DFT results

silicon dangling bond back-bonded to three silicon atoms near the interface of Al2O3 with Si(001), 0.9 Å into the Si from interface 1, the upper (001) face of Si against Al2O3, total charge 0, reaction: Si-H + NH3 → Si-NH2 + H2 by r2SCAN meta-GGA (remark: one path at one site in one model; an end point may not be fully relaxed; more than one step, with one saddle converged; not checked against measurements) -> energy of the transition state relative to the neutral passivated site alone and NH3 in the gas 1.64 eV